DFT results

NaGaCr2O8 [#12], holes
functional: r²SCAN with spin–orbit coupling
S at carrier concentration 1e+18 cm⁻³ and T = 900 K: 791 uV/K
S at carrier concentration 1e+19 cm⁻³ and T = 900 K: 592 uV/K
S at carrier concentration 1e+20 cm⁻³ and T = 900 K: 394 uV/K
S at carrier concentration 1e+21 cm⁻³ and T = 900 K: 196 uV/K

alpha-TeO2, holes
functional: r²SCAN with spin–orbit coupling
S at carrier concentration 1e+18 cm⁻³ and T = 300 K: 727 uV/K
S at carrier concentration 1e+19 cm⁻³ and T = 300 K: 528 uV/K
S at carrier concentration 1e+20 cm⁻³ and T = 300 K: 331 uV/K
S at carrier concentration 1e+21 cm⁻³ and T = 300 K: 144 uV/K

Pt5TlAs [P4/mmm]
functional: HSE06 with spin–orbit coupling
undoped a-axis Seebeck coefficient at room temperature: -1 uV/K
undoped a-axis Seebeck coefficient at 600 K: -1 uV/K
undoped a-axis Seebeck coefficient at 900 K: -1 uV/K
Seebeck coefficient Sc of the undoped material at room temperature: -3 uV/K
Seebeck coefficient Sc of the undoped material at 600 K: -6 uV/K
Seebeck coefficient Sc of the undoped material at 900 K: -10 uV/K

marcasite-type CoSb2, mobile electrons
functional: HSE06 with spin–orbit coupling
maximum power factor divided by relaxation time at room temperature: 0.016 ×10¹⁰ W/(m K² s)
maximum power factor divided by relaxation time at 600 K: 0.20 ×10¹⁰ W/(m K² s)
maximum power factor divided by relaxation time at 900 K: 0.88 ×10¹⁰ W/(m K² s)